When BAs (F-43m) with S on 3.12% of the As sites (1.1×10²¹ cm⁻³) (periodic array of neutral dopants, at the undoped r2SCAN lattice) is calculated with r2SCAN (remark: not checked against measurements), the direction-averaged linear strain of the lattice at zero stress is -0.155 %, the linear lattice strain per unit dopant concentration is -1.36 Å³ and the calculated strain-induced band-gap shift (dopant lattice strain only) is -0.005 eV.
We ran r2SCAN+rVV10 on a gain peak (mostly the antisymmetric deformation of CH3 bonded to C; the higher in wavenumber of 2 such) in the infrared difference spectrum (after less before, reacting groups only, field normal to the surface, 20 cm-1 line width) of the step SiH3(NiPr2) → SiH3* + NiPr2* on clean Mo(110) (slab model with a cell area of 1.1 nm²) (remark: such values missed their lab check in r2SCAN+rVV10; the product may have lower forms) and found that its vibrational frequency in the harmonic approximation is 1483 1/cm.
When one Ne atom in amorphous Zr2Al2O7 (at one cell's bottleneck, in a ring of 4 Al, 1 Zr and 5 O atoms, centred 1.46 Å from the nearest atom of the undisturbed glass, closest contact Ne to O 2.18 Å) is calculated with r2SCAN+rVV10 (remark: not checked against measurements; a learned potential made the glass; bonds of the glass change), the gas permeation barrier, taken as the maximum insertion energy along the easiest path through the glass with respect to the free gas is 2.76 eV, the migration energy E_m (deepest site to the peak of the lowest-barrier path across the glass) is 2.48 eV and the zero-point contribution to the permeation barrier is 0.04 eV.
We ran rev-vdW-DF2 on Sb_Se point defect in suspended monolayer GaSe (remark: not checked against measurements) and found that its formation enthalpy of the neutral defect relative to solid Sb and solid Se is 2.16 eV.